Formula, Space group, Case, Functional, Remark, Result, measured
CaZnGa2Al, I-4m2, ε_biax = +1.5% in the (001) plane, HISS, -, lowest ω_opt(Γ) (< 0 if imaginary) 88.64 cm-1, -
Cu2Al2SeSTe2, C2, -1.5% [010] uniaxial strain, PBEsol, doubtful, ⟨ε∞⟩ 9.194; isotropically averaged refractive index n(λ → ∞) 3.032, -
Rb2MnF4, I4/mmm, -, PBEsol, not the ground state, largest on-site spin moment 4.327 μ_B, -
chalcopyrite LiInTe2, I-42d, +2.4% biaxial strain in the (110) plane, r2SCAN, without LO-TO splitting, highest phonon wavenumber at q = 0 (without LO–TO splitting) 300 cm-1, -
LiHfIrSi, F-43m, -, PBEsol, -, formation energy -0.8 eV per atom, -
Pd4Se, P-42_1c, +3.6% [001] uniaxial strain, HSE06, -, computed energy gap 0.0 eV, "unstrained Pd4Se (P-421c): band gap = 0 eV (a metal, no gap)"
Mg6GeO8, Fm-3m, ε_biax = -1.5% in the (001) plane, rigid-ion Morse (force field), -, atomic volume 10 Å³ per atom, -
CsRbThPbS4, P2/m, -, r2SCAN, -, ⟨ε∞⟩ 5.041; isotropically averaged refractive index n(λ → ∞) 2.245, -
lithium fluorosulfonate (LiSO3F), C2/m, ε_biax = +0.75% in the (001) plane, rVV10, -, E_strain 0.240 meV/atom; ⟨σ∥⟩ (tension positive) 0.400 GPa, -
In5P4Sb, Imm2, -, OFR2, -, atomic volume 27 Å³ per atom, -
MgZrIrNi, F-43m, -, LDA, -, "near-Fermi-level density of states (DOS, window half-width ≈ 0.2 eV) 0.575 states/eV per atom; mean Fermi velocity ⟨vF⟩ 5.041 10⁵ m/s", -
Zn3HgW2O8, P1, "under uniaxial strain of +2.4% in the [001] direction, other dimensions fixed", r2SCAN, -, static dielectric constant ε0 19, -
CrRh2, Cmcm, -, HSE06, -, formation energy 0.3 eV per atom, -
BaCaF4, Cmc2_1, -, PBEsol, without LO-TO splitting, highest phonon wavenumber at q = 0 (without LO–TO splitting) 428 cm-1, -
CrB-type YGe, -, -1.2% [100] uniaxial strain, r2SCAN+SOC, -, atomic volume 23 Å³ per atom, -
Hg4Se3S, Amm2, at a pressure of 3 GPa, PBEsol, without LO-TO splitting, highest phonon wavenumber at q = 0 (without LO–TO splitting) 270 cm-1, -
Hf4N, Pm-3m, -, WC, -, formation energy -0.8 eV per atom, -
TiPtCu, P4/nmm, -, PBEsol, -, ρλ along the c-axis 22.27 10⁻¹⁶ Ω m², -
La3Y3InGa2Ge3, C2, "+3% biaxial strain parallel to (001), zero out-of-plane strain", HISS, -, computed energy gap 0.0 eV, -
Ba2SrNa, F-43m, on the lattice of Ba2SrCa, WC, -, "near-Fermi-level density of states (DOS, window half-width ≈ 0.2 eV) 1.520 states/eV per atom", -
SrZnP, C2/m, -, HSE06, -, Sr-site bond length averaged over the 9 nearest neighbours 3.183 angstrom, -
FeCo3Ga4, P4/mmm, -, PBEsol, -, G_VRH 95.60 GPa; Hill Young's modulus EH 247.6 GPa; stiffness matrix element C11 281.9 GPa; stiffness matrix element C12 167.7 GPa; stiffness matrix element C13 154.7 GPa; stiffness matrix element C33 292.1 GPa, -
ZnHfN2, R-3m, -, HSE06, -, computed min. direct gap 2.936 eV, -
HfTi2Cu3, P-3m1, -, r2SCAN, -, atomic volume 15 Å³ per atom, -